Calculated properties

Q: What does r2SCAN+rVV10 give for AlC (R3̄m)?
A: The density ρ is 2.83 g/cc, the E_compound − E_competing phases is 70 meV atom⁻¹ and the atomization energy per atom is 5.85 eV/atom.